Calculated properties

With r²SCAN, we obtain for orthorhombic Ti8ON3 (No. 71) a relative mass increase Δm/m_0 for the first Cu uptake step of 9.6 %.